{"formula": "Zr2AlN MAX phase", "xc": "PET-OMat-S (machine-learned potential)", "formation energy per atom [eV per atom]": -1.13}
{"formula": "ordered MoS0.5Te1.5", "sg": "P3m1", "case": "As incorporated on the Te sublattice (site 2 of 3), 1 in every 12 substituted", "xc": "SCAN", "remark": "doubtful: it includes the strain energy of another functional's geometry", "ΔE_sub [eV]": 0.71}
{"formula": "ordered MgS0.6Te0.4", "sg": "I-4m2", "xc": "hybrid DFT (HSE06)", "calculated direct band gap [eV]": 2.857}
{"formula": "SnBiSbTe4", "sg": "R3m", "xc": "LAK", "remark": "doubtful: it includes the strain energy of another functional's geometry", "formation energy per atom [eV per atom]": -0.10}
{"formula": "ordered ZnSe0.4Te0.6", "sg": "R3m", "xc": "Stillinger-Weber (force field)", "C44 [GPa]": 22.99, "Poisson's ratio (Voigt–Reuss–Hill average)": 0.323, "longitudinal sound speed in the polycrystalline material [km s⁻¹]": 4.406, "shear sound speed (polycrystalline) [km s⁻¹]": 2.255, "Debye temperature from elastic constants [K]": 253.6}
{"formula": "GeSi2O6", "sg": "C2", "case": "neutral Ge vacancy, supercell size: 36 atoms", "xc": "DFT-PBEsol", "average outward breathing displacement of the defect's nearest neighbours [Å]": -0.168, "maximum change in position of a host atom [Å]": 0.314}
{"formula": "ordered Sn0.5Ge0.5Se", "sg": "Pmc21", "case": "2D slab, number of layers: 3", "xc": "rev-vdW-DF2", "remark": "doubtful", "E_vac − E_CBM [eV]": 4.47}
{"formula": "ordered Mg0.5Cd0.5Se", "sg": "R3m", "case": "neutral Cd antisite on the Mg site, supercell size: 28 atoms, reference: pure elements", "xc": "PBE+D3", "remark": "doubtful: it includes the strain energy of another functional's geometry", "E_form [eV]": 1.31}
{"formula": "ordered Hf0.2Ti0.8Se2", "sg": "P-3m1", "case": "neutral Se vacancy (site 4 of 5), supercell size: 45 atoms", "xc": "PBE+D3(BJ)", "average outward breathing displacement of the defect's nearest neighbours [Å]": 0.294, "maximum change in position of a host atom [Å]": 0.327}
{"formula": "ordered Ge1.5Sn0.5SiN4", "sg": "Pm", "xc": "vdW-DF-C09", "cell volume per atom [Å³/atom]": 12.5}
{"formula": "ordered WSe1.5Te0.5", "sg": "Pmc21", "case": "2D slab, 1-layer-thick film", "xc": "HSE06@PBE", "calculated Eg [eV]": 1.93}
{"formula": "tetragonal rutile tin(IV) oxide(100) surface", "case": "4.8 Å slab", "xc": "rigid-ion Morse (force field)", "surface energy [J m-2]": 2.17}
{"formula": "ordered K0.5Na0.5SbO3", "sg": "R3", "xc": "DFT (r2SCAN)", "cell volume per atom [Å³/atom]": 14.4}
{"formula": "Sc2LaAlO6", "sg": "R3", "case": "Sn incorporated on the Al sublattice, 1 in every 4 substituted", "xc": "SevenNet-0+D3(BJ) (machine-learned potential)", "ΔE_sub [eV]": 3.69}
{"formula": "ordered HfSn0.5Ge0.5O4", "sg": "Pm", "xc": "MACE-MPA-0+D3(BJ) (machine-learned potential)", "Debye temperature from elastic constants [K]": 346.7}
{"formula": "ordered Mg0.4Cd0.4Hg0.2Te0.2Se0.8", "sg": "C2", "xc": "HSE06@PBE", "calculated Eg [eV]": 1.72}
{"formula": "FeCoNi(100) surface", "sg": "I4mm", "case": "4.9 Å slab", "xc": "EAM (force field)", "surface energy [J m-2]": 2.00}
{"formula": "TiMoN2", "sg": "C2/m", "case": "neutral N vacancy (next to 4 Mo and 2 Ti), supercell size: 32 atoms, reference: pure elements", "xc": "PET-OMat-S (machine-learned potential)", "E_form [eV]": 2.41}
{"formula": "BiSbSe2", "sg": "P3m1", "case": "neutral Se vacancy (site 4 of 6), 36-atom cell, from the pure elements", "xc": "MACE-MPA-0 (machine-learned potential)", "remark": "doubtful: it includes the strain energy of another functional's geometry", "E_form [eV]": 1.20}
{"formula": "ordered Mg0.5Cd0.5I2", "case": "2D slab", "xc": "PBE+D4", "remark": "doubtful: it includes the strain energy of another functional's geometry", "ΔE_mix vs. isostructural 2D CdI2 and 2D MgI2 [meV atom⁻¹]": 4.193}
{"formula": "In3Al3SbP2As3", "sg": "P31m", "case": "(10-10) surface, 6.2 Å film", "xc": "HSE06@PBE", "E_vac − E_CBM [eV]": 4.19}
{"formula": "ZrSnSe4", "sg": "P2/m", "case": "2D slab, 1-layer-thick film", "xc": "PBE+D3(BJ)", "energy of cleavage [J m-2]": 0.39}
{"formula": "tetraindium tritelluride(10-11) surface", "sg": "R-3m", "case": "11.1 Å slab", "xc": "DFT (LDA)", "electron work function [eV]": 4.36}
{"formula": "K2NiAs2", "sg": "C2/c", "xc": "DFT-PBEsol", "calculated E_LUMO − E_HOMO [eV]": 0.035}
{"formula": "copper germanium selenide(010) surface", "sg": "Cc", "case": "17.9 Å slab", "xc": "DFT-PBE", "VBM depth below vacuum [eV]": 4.78}
{"formula": "CdZnO2", "sg": "P-4m2", "xc": "MACE-MPA-0 (machine-learned potential)", "C44 [GPa]": 38.21, "Poisson's ratio (Voigt–Reuss–Hill average)": 0.387, "longitudinal sound speed in the polycrystalline material [km s⁻¹]": 4.907, "shear sound speed (polycrystalline) [km s⁻¹]": 2.110, "Debye temperature from elastic constants [K]": 290.9}
{"formula": "Cd3F2BrCl3", "sg": "Fmm2", "xc": "DFT-PBE", "mean interatomic distance between chlorine and its 3 nearest neighbouring atoms [Å]": 2.674}
{"formula": "GeSb2Se4", "sg": "R3m", "xc": "rev-vdW-DF2", "wavenumber of the lowest-lying optical phonon at the Brillouin zone centre (negative if imaginary) [cm-1]": 40.54}
{"formula": "magnesium metasilicate", "case": "(001) slab, thickness ≈ 7 Å, S substituted for the outermost O", "xc": "HSE06@PBE", "calculated Eg [eV]": 2.87}
{"formula": "B3N2P", "sg": "R32", "case": "Si substituting for N (site 2 of 2), 1 in 12", "xc": "HSE03", "remark": "doubtful", "total spin magnetic moment of the cell [μB]": 0.996}
{"formula": "lithium gallium disulfide(110) surface", "sg": "I-42d", "case": "6.0 Å slab", "xc": "optB88-vdW", "E_vac − E_CBM [eV]": 3.51}
{"formula": "RuIr(11-20) surface", "sg": "R-3m", "case": "5.4 Å slab", "xc": "revPBE", "density of states within about 0.2 eV of the Fermi energy [states/eV per atom]": 1.275}